First-principles data

- InAlP₂ (space group P-4m2) in which Cd replaces 6.25% of the In atoms (6.8×10²⁰ cm⁻³), non-SOC calculation, ordered alloy host at its undoped r2SCAN lattice constants, periodic neutral impurity array: LAK on r2SCAN geometries (remark: the same calculation in HSE06 missed its lab check) calculated dopant-induced band-gap change ΔE_g between host-derived band edges -0.037 eV
- selenium-doped c-BN (F-43m) (Se on 1.56% of N sites, 1.3×10²¹ Se atoms per cm³), periodic dopants in charge state q = 0, undoped lattice parameters from r2SCAN, w/o SOC: r2SCAN (remark: the same calculation in HSE06 missed its lab check) calculated dopant-induced band-gap change ΔE_g between host-derived band edges -0.204 eV